* SiC (polytype 4H, dopant Al, dopant concentration 10^17.7/cm³, growth temp. 2000 °C, anion share 1): VASP (PBEsol) log10 of the p-type carrier density in 1/cm³ 17.24, log10 of the number of compensating elementary charges per cm³ 14.17, log10 dopant solubility [cm^-3] 20.53, dopant supersaturation -1.76 eV